Simulation summary

| formula | space group | theory | bulk modulus K [GPa] |
|---|---|---|---|
| Al2 Cu1 Rh3 | P4/mmm, tetragonal | GGA-PBEsol | 213 |
| BaIr2O6 | P-31m | DFT-LDA | 103 |
| LuIn3C6N12 | R3 | PET-MAD-S 1.6 (machine-learned potential) | 73 |
| C1 Ga2 O1 | P-4m2, tetragonal | GGA-PBEsol | 150 |